Computed values

When Cs2CoF6 (space group Fm-3m, No. 225) is calculated with r²SCAN+U, the shear modulus of elasticity is 7 GPa and the tensile modulus is 19 GPa.
We ran r2SCAN meta-GGA on Hg2Nb9N8 (space group R3m, No. 160) and found that its volume is 12.3 Å³ per atom.
When a He interstitial in Mg2GaPN4 (space group Pmn21, No. 31) is calculated with r2SCAN meta-GGA, the binding energy of a single interstitial He atom is -1.37 eV, the V(host + one He atom) − V(host) is 3.2 Å^3 and the change in total magnetic moment of the cell on adding one He atom is 0.00 Bohr magnetons.
We ran r2SCAN meta-GGA on the (20-21) facet of Mn2CoAs3 (space group P63/mmc, No. 194) and found that its E_surf is 1.07 J m⁻².
When LaThB4C2 (space group Pbam) is calculated with r2SCAN meta-GGA, the crystal density is 7.48 g/cm³, the E_compound − E_competing phases is 96 meV per atom, the cohesion energy is 6.71 eV atom⁻¹ and the electronic DOS g(E_F) is 0.31 per eV per atom.
When a neutral N vacancy in Mn2MoN3 (space group P63/mmc, No. 194) (under nitrogen-rich conditions) is calculated with r2SCAN meta-GGA, the formation energy E_f is 0.89 eV.
We ran r2SCAN meta-GGA on Mg3(SO4)2(SeO4) (space group I41/amd) and found that its volume is 10.6 Å³ per atom.
When NiTi13Ge2O32 (space group Immm, No. 71) is calculated with r²SCAN+U, the formation energy from the elements is -2.93 eV atom⁻¹.
We ran the study of adsorption in HSE06 (starting from r²SCAN's structures) on the (001) surface of Ba2Sr4C9 (space group C2/m) and found that its adsorption energy E_ads of O at the HSE06 level is 0.18 eV, its adsorption energy E_ads of S at the HSE06 level is -1.73 eV and its E_ads(O) − E_ads(S) (HSE06) is 1.91 eV.
We ran r2SCAN meta-GGA on Hf3BN2 (space group Immm) (remark: 96% if the elements aren't told apart) and found that its area fraction of the dominant facet family in the Wulff shape is 62 %.
When Zn3BeAl8O16 (space group P-4m2, No. 115) is calculated with HSE06 hybrid DFT, the HSE06 conduction-band complexity factor is 1, the HSE06 conduction-band effective mass in the light-mass direction is 0.40 m_0, the effective mass m* of electrons along the axis of largest mass from the HSE06 hybrid functional is 0.42 m_0, the minimum vertical separation between the two lowest conduction bands near the CBM (HSE06) is 2.5 eV, the assured HSE06 conduction-band complexity factor is 1 and the assured HSE06 electron DOS effective mass is 0.40 m_0.
We ran r²SCAN+rVV10 on the (001) facet of PbLu6Bi9Te24 (space group Cm, No. 8) and found that its E_surf is 0.16 J m⁻².
When V2O5 (space group P21/m, No. 11) is calculated with HSE06 hybrid DFT, the calculated band gap is 3.19 eV. When V2O5 (phase not stated) is measured, the optical gap is 2.2 eV (undoped).
We ran r²SCAN+rVV10 on AgMgZnAlTe4 (space group I-4) and found that its volume is 30.4 Å³ per atom.
When Sc3SiSe2 (space group C2/c) is calculated with r2SCAN meta-GGA, the formation energy from the elements is -1.54 eV atom⁻¹.
We ran r²SCAN+rVV10 on the (0001) facet of CaSnS2 (space group R-3m, No. 166) and found that its E_surf is 0.29 J m⁻².
We ran r2SCAN meta-GGA on the (10-1) facet of Hf12O23 (space group Cm, No. 8) and found that its E_surf is 1.07 J m⁻².
We ran r2SCAN meta-GGA on V6CN (space group P-1, No. 2) (partner: Cu(111)) and found that its work of adhesion at the interface with Cu(111) calculated with the r2SCAN functional is 2.66 J m⁻², its wetting ratio with the copper (111) surface calculated using the r²SCAN meta-GGA is 0.85 and its γ_int with Cu(111) (r2SCAN) is 1.64 J m⁻².
We ran r2SCAN meta-GGA on the (010) facet of Ba2PbCeO6 (space group P21/c, No. 14) and found that its E_surf is 0.97 J m⁻².
When ScHfSb (space group P63/mmc, No. 194) (spin-restricted) is calculated with r2SCAN meta-GGA, the formation energy from the elements is -0.42 eV atom⁻¹.
We ran r²SCAN+rVV10 on the (301) facet of HgZn4BeTe6 (space group C222, No. 21) and found that its E_surf is 0.42 J m⁻².
When GaB6 (space group C2/m) is calculated with r2SCAN meta-GGA (remark: with most of the surface rearranged), the elongation of the Wulff shape is 1.03, the flatness of the minimum-surface-energy crystal shape is 2.32, the area fraction of the dominant facet family in the Wulff shape is 53 %, the weighted surface energy of the Wulff shape is 1.07 J m⁻², the formation energy at a particle size of 5 nm is 0.161 eV atom⁻¹ and the degree of sphericity of the equilibrium crystal habit is 0.79.
When YNbC2 (space group Pnma, No. 62) is calculated with r2SCAN meta-GGA, the surface energy of the most stable facet and termination is 0.95 J m⁻².
We ran r2SCAN meta-GGA on the (100) surface of NaLi6Pb8Cl24 (space group C2) and found that its VBM depth below vacuum is 7.13 eV.
We ran DFT-LDA on Zr2SiAsSeS (space group P-4m2) and found that its magnetic moment is 0.00 μB per atom.
When SrNdScGeO6 (space group Pc) is calculated with HSE06 hybrid DFT (remark: 4f levels left out), the calculated band gap is 6.13 eV.
When the (001) facet of GeSi3 (space group P-4m2, No. 115) is calculated with r2SCAN meta-GGA (remark: may be polar), the E_surf is 1.35 J m⁻².
When Mg2Hf5O12 (space group P-1, No. 2) is calculated with r2SCAN meta-GGA, the shear modulus of elasticity is 80 GPa and the tensile modulus is 210 GPa.
We ran HSE06 hybrid DFT on Pb2ZrO6 (space group P42/mnm, No. 136) and found that its calculated min. direct gap is 2.24 eV.
We ran a learned potential (on structures that it relaxed and DFT didn't) on Ca3Dy2Ge3O12 (space group Ia-3d) (ion: H, by: interstitial, directions: 3) and found that its MLFF-predicted migration energy E_m for 3D diffusion of H_i is 0.81 eV.
When the (10-17) facet of DyAl3C3 (space group R3m, No. 160) is calculated with r²SCAN+rVV10, the E_surf is 2.00 J m⁻².
We ran r2SCAN meta-GGA on BeGeN2 (space group I-42d, No. 122) and found that its incompressibility is 209 GPa.